Simulation summary

We ran r2SCAN+rVV10 on the reaction BH2* → BH* + H* (decomposition of an adsorbed fragment; the group's H moves to a surface Si atom that is three or more bonds from its site, and its B atom bonds to a surface Si atom that is two bonds from its site) at the two atoms of one dimer (Si-BH2 and Si-H) on otherwise clean Si₀.₅Ge₀.₅(001)-2×1 with its in-plane lattice constant fixed to that of Si (strain −2.0%) (A = 2.36 nm² per surface cell) (remark: not checked against measurements; a state with two lone dangling bonds may have a lower, spin-polarized form; one random arrangement of the alloy; the surface rearranged as it relaxed) and found that its E_rxn is -0.43 eV. We ran HSE06-D3(BJ)//r2SCAN+rVV10 on the etch step (*Si)2(*SiH)SiH → the surface without it + SiH2(g) (SiH2 leaving, with its neighbour's H) on hydrogen-passivated Si(100)-2×1 surface with one hydrogen atom on each dimer atom (simulation cell of 1.18 nm²) (remark: r2SCAN+rVV10 missed its lab check on desorption; for the first to leave a perfect terrace) and found that its reaction energy (products separated) is 6.88 eV. When the reaction RuF5* + AlCl2* → RuF4* + AlCl2F* on Al/Ru-terminated RuAl(110) is calculated with r2SCAN+rVV10//rev-vdW-DF2 (remark: this method puts whole depositions too far uphill; the energy of spin polarization is rev-vdW-DF2's; the slab's lower magnetic state isn't used), the surface reaction energy ΔE, each adsorbate in its own cell is -1.75 eV. When the elementary step PtI₂* + * → PtI* + I* on Pt(111) is calculated with RPBE//rev-vdW-DF2 (remark: this method puts whole depositions too far uphill), the surface reaction energy ΔE, each adsorbate in its own cell is 0.08 eV. When the reaction TaCp2* → Ta(Cp)* + (Cp)* on N-terminated ε-TaN(10-11) is calculated with r2SCAN+rVV10//rev-vdW-DF2 (remark: this method puts whole depositions too far uphill), the surface reaction energy ΔE, each adsorbate in its own cell is -0.22 eV. We ran optB88-vdW//rev-vdW-DF2 on bond scission in SiF₂N(CH₃)₂* to give N(CH₃)₂* and SiF₂* on ZrSi₂(021) with Si termination (axis convention c < a < b) (remark: not checked against measurements) and found that its surface reaction energy ΔE, each adsorbate in its own cell is -0.32 eV. We ran HSE06-D3(BJ)//r2SCAN+rVV10 with a ωB97M-V cluster correction on the reaction I* + H* → HI(g) (recombinative desorption) at the two atoms of one dimer (Ge-I and Sn-H) on otherwise chlorine-covered germanium (001)-(2×1) surface (A = 2.56 nm² per surface cell) (remark: not checked against measurements) and found that its E_rxn to fully separated products is 1.94 eV, its pre-desorption reaction energy (to adsorbed products) is 1.09 eV and its product desorption energy is 0.85 eV. When the reaction CHOH* → COH* + H* on Ir(100) is calculated with optB88-vdW//rev-vdW-DF2 (remark: not checked against measurements), the surface reaction energy ΔE, each adsorbate in its own cell is -0.47 eV. We ran RPBE//rev-vdW-DF2 on the reaction Ti(Cp)* → Ti(cyclo[CCHCHCHCH])* + H* on Si/Ti-terminated Ti5Si3(0001) (remark: this method puts whole depositions too far uphill; the program warned about an electronic state) and found that its surface reaction energy ΔE, each adsorbate in its own cell is -0.17 eV. When the reaction Al(Me-amd)I2* → Al(Me-amd)I* + I* on Al/Cu-terminated θ-CuAl2(101) (Me-amd: N,N'-dimethylacetamidinate) is calculated with r2SCAN+rVV10//rev-vdW-DF2 (remark: this method puts whole depositions too far uphill), the surface reaction energy ΔE, each adsorbate in its own cell is -0.30 eV. When the elementary step HCN* + * → CN* + H* on NiAl(100) with Al termination is calculated with r2SCAN+rVV10//rev-vdW-DF2 (remark: not checked against measurements), the surface reaction energy ΔE, each adsorbate in its own cell is 0.14 eV. We ran optB88-vdW//rev-vdW-DF2 on CH₂C(ads) → CH₂(ads) + C(ads) on mixed-terminated (Al/Co) CoAl(110) (remark: not checked against measurements) and found that its surface reaction energy ΔE, each adsorbate in its own cell is 0.63 eV.